Simulation summary

## bixbyite In2O3, vacancy-vacancy pair (V(O)–V(O)), charge +2, atom: In with 4 O at 2.22 to 2.29 Å, 2.0 Å from the defect
r2SCAN meta-GGA results
remark: the vacancy's electrons may be shared out unevenly
QTAIM atomic charge of In in the ground state: 0.94 e
Δq_Bader(In) relative to the pristine bulk: -0.99 e